{"compound": "Al-terminated NiAl(100) with an adlayer of F atoms", "system": "1.0 nm² cell", "method": "rev-vdW-DF2", "remark": "not checked against measurements; may be far too high, as forms that rebuild the surface were set aside", "average formation energy per adsorbed species at 20.1 per square nanometre, relative to F₂ in the gas phase [eV]": -4.32}
{"compound": "the gas-phase ion-pair formation e⁻ + Zr(SiMe3)(OMe)3 → Zr(OMe)3⁺ + SiMe3⁻ + e⁻", "method": "ωB97M-V//ωB97X-D3(BJ)", "remark": "not checked against measurements", "0 K thermochemical limit for the reaction [eV]": 7.53}
{"compound": "amorphous In-Ga-Zn-O (In:Ga:Zn = 5:1:6)", "system": "O atom (bonded to 1 In and 3 Zn at 1.90 to 2.38 Å), defect-free, quenched sample 7", "method": "HSE06 on r2SCAN geometries", "remark": "such values missed their lab check; a learned potential made the glass", "oxygen-17 quadrupolar coupling C_Q [MHz]": -2.73}
{"compound": "amorphous Al2O3 with 7.2 OH per nm²", "system": "surface O atom (bonded to H and 2 Al; donating an H bond to O; 2.5 Å below the adsorbate-free surface's top heavy atom) beside intact adsorbed octafluorocyclobutane, coverage 0.90 per nm²", "method": "r2SCAN on r2SCAN+rVV10 geometries", "remark": "one small patch, and a learned potential made the glass; the surface is metastable, as it has a lower form; a bond of the surface opens", "initial-state Bader charge of O (no core hole) [e]": -1.57, "final-state Bader charge of O, including the core-hole charge [e]": -0.91}
{"compound": "RuAl (ruthenium aluminide)", "space_group": "Pm-3m, #221", "system": "Os diffusion via vacancies, on Al's site, paired with a vacancy of Al, rich limits set by the pure elements or spontaneous vacancies, ignoring other compounds", "method": "RPBE on r2SCAN geometries", "remark": "the same calculation in r2SCAN missed its lab check; an upper bound; a lower path may be missing; the vacancy wasn't relaxed in its final electronic state; diffusion in real samples may be far faster", "activation energy of diffusion with equilibrium vacancies, Ru-rich [eV]": 5.68, "activation energy of diffusion with equilibrium vacancies, Al-rich [eV]": 6.95}
{"compound": "initially bare W(110), then modified (added H: 10.6 per nm²)", "system": "recoil ejection of W from the surface, kick along the outward normal to the W atom, which has 10 W-W and 3 W-H bonds to the surface and lies 1.06 Å below the highest atom, 0.85 nm² cell at 0 K", "method": "DFT (r2SCAN)", "remark": "this method missed its lab check on differences between elements' cohesive energies; the free atom's calculated spin isn't the real one's", "unrelaxed binding energy of W (cost of removal as a neutral atom, all atoms fixed) [eV]": 10.28}
{"compound": "amorphous In-Ga-Zn-O (In:Ga:Zn = 2:1:1)", "system": "O atom (neighbours Ga at 1.98 Å (which has 5 O), In at 2.11 Å (5 O), In at 2.20 Å (6 O), In at 2.32 Å (6 O)), defect-free, quenched sample 8, 1 eV broadening, energy scale calibrated to ZnO's measured peak", "method": "LAK with a full core hole on r2SCAN geometries", "remark": "not checked against measurements; a learned potential made the glass", "O K-edge XAS peak cross-section (1st of 2 peaks) [Mb]": 1.10, "peak absorption cross section at the oxygen K edge (2nd peak out of 2) [Mb]": 0.80}
{"compound": "Zn₂SnO₄ (P₄₁₂₂) with 6.25% of the O sites occupied by Cl (3.1×10²¹ cm⁻³)", "system": "periodic array of neutral dopants, site beside 3 Zn and 1 Sn, at the undoped r2SCAN lattice, no spin-orbit coupling", "method": "LAK on r2SCAN geometries", "remark": "not checked against measurements", "change in energy with doping of the lowest level arising from valence band edge splitting [eV]": -0.241, "Bloch spectral weight of the lowest level of the split VBM [%]": 11, "doping-induced shift of the second-lowest sublevel of the split valence band edge [eV]": -0.165, "VBM spectral weight (second split component from the bottom) [%]": 10, "doping-induced shift of the third-lowest split valence band edge level [eV]": -0.111, "third-lowest split VB-edge level spectral weight [%]": 27}
{"compound": "gaseous MoCl4Br", "system": "name: bromotetrachloromolybdenum", "method": "G0W0@ωB97X-D3(BJ)//ωB97X-D3(BJ)", "remark": "not checked against measurements", "binding energy of occupied level 1, counted from the highest, with levels of like energy grouped [eV]": 9.5, "binding energy of occupied level 2, counted from the highest, with levels of like energy grouped [eV]": 10.4, "binding energy of occupied level 3, counted from the highest, with levels of like energy grouped [eV]": 10.7, "binding energy of occupied level 4, counted from the highest, with levels of like energy grouped [eV]": 11.2, "binding energy of occupied level 5, counted from the highest, with levels of like energy grouped [eV]": 11.2, "binding energy of occupied level 6, counted from the highest, with levels of like energy grouped [eV]": 11.3}
{"compound": "gas-phase reaction of CrO₂Cl₂ with (CH₃)₃CNH₂ giving CrO₂((CH₃)₃CNH)Cl and HCl", "method": "r2SCAN-D4//ωB97X-D3(BJ)", "remark": "the same calculation in ωB97M-V missed its lab check on activation energies", "298 K activation enthalpy for the singlet channel measured from the separated-reactant asymptote [kJ mol⁻¹]": 24.8}
{"compound": "CoSi₂ (cobalt disilicide)", "space_group": "Fm-3m, #225", "system": "fluorite-type structure, in shear on (110) along [1-10], other stresses relaxed", "method": "RPBE", "true shear stress τ at γ = 1.4% [GPa]": 0.59, "true shear stress τ at γ = 3.5% [GPa]": 1.46, "true shear stress τ at γ = 7% [GPa]": 2.93, "true shear stress τ at γ = 10.5% [GPa]": 4.48, "true shear stress τ at γ = 14% [GPa]": 6.02, "true shear stress τ at γ = 17.5% [GPa]": 7.56}
{"compound": "amorphous In-Ga-Zn-O (In:Ga:Zn = 2:3:1)", "system": "Ga atom (bonded to 4 O; 3.56 Å from the defect) at interstitial H (charge -1; as H on metal; nearest metals Zn at 1.7 Å, Zn at 2.0 Å, In at 2.4 Å, In at 2.8 Å and Ga at 3.6 Å)", "method": "DFT (r2SCAN)", "remark": "such values missed their lab check; a learned potential made the glass; usually not the lowest form at this charge; includes a lasting rearrangement of the glass", "⁷¹Ga quadrupole coupling constant (C_Q) [MHz]": -17.4, "quadrupolar asymmetry parameter η_Q": 0.77}
{"compound": "non-crystalline Ga-Zn oxide of metal composition Ga:Zn = 1:1", "system": "O atom (bonded to 2 Ga and 2 Zn; 3.10 Å from the defect) at an O vacancy (charge +2; the missing O was bonded to 1 Ga and 2 Zn; nearest metals Zn at 1.9 Å, Ga at 2.4 Å, Zn at 2.4 Å, Ga at 2.7 Å and Zn at 2.8 Å)", "method": "LAK on r2SCAN geometries", "remark": "such values missed their lab check; a learned potential made the glass", "oxygen-17 quadrupolar coupling C_Q [MHz]": -2.16}
{"compound": "the reaction Ti(CH3)Cl3* + SiH3* → Ti(CH3)Cl2* + SiH3Cl* on Si/Ti-terminated Ti5Si3(0001)", "method": "harmonic transition-state theory on r2SCAN+rVV10//rev-vdW-DF2", "remark": "the same calculation in rev-vdW-DF2 missed its lab check on barriers; run without spin, with rev-vdW-DF2's change with spin added; the program warned about an electronic state; a lower minimum lies just before the saddle; no saddle was found on the path", "base-10 logarithm of the per-site forward rate constant in s⁻¹ at 200 °C and unit coverages": 1.8, "base-10 logarithm of the per-site forward rate constant in s⁻¹ at 300 °C and unit coverages": 4.0, "base-10 logarithm of the per-site forward rate constant in s⁻¹ at 400 °C and unit coverages": 5.6}
{"compound": "aqueous reaction [Ce(C₂O₄)₂(H₂O)₄]⁻ + C₂O₄²⁻ → [Ce(C₂O₄)₃(H₂O)₂]³⁻ + 2 H₂O", "system": "ligand, in any protonation state: oxalate", "method": "r2SCAN-D4/SMD//B3LYP-D4 with no outer waters", "remark": "the same calculation in ωB97M-V/SMD missed its lab check; the method's mean absolute error on like measurements is 10.1 log units; Ce's f orbital was held fixed, which can move it by several kJ/mol", "log K for binding at 25 °C": 7.9}
{"compound": "C49-TiSi₂(021), Si termination, with O in a subsurface interstitial site", "system": "axes a < c < b, 1.2 O atoms/nm², most stable site 2.37 to 4.73 Å deep", "method": "BEEF-vdW on rescaled rev-vdW-DF2 geometries", "remark": "the same calculation in rev-vdW-DF2 missed its lab check on pure metals; the real surface would probably be partly covered by its own adatoms", "reaction energy for H₂O(g) → O(absorbed) + H₂(g) (negative if exothermic) [eV]": 1.86, "energy relative to adsorbed O [eV]": 3.07}